First-principles data

K2PdBr3Cl (Amm2) by HSE -> theoretical band gap 2.55 eV
HfZrCN (R3m) by r²SCAN -> density of states within about 0.4 eV of the Fermi level 0.219 states/eV per atom
TiMoGe2Si2 (C2), (100) surface, 4.2 Å film by GGA-PBE -> theoretical band gap 0.00 eV
Ga2Al2SbAs3 (Fmm2) by GGA-PBE -> mean distance from Sb to its 4 nearest neighbours 2.648 Å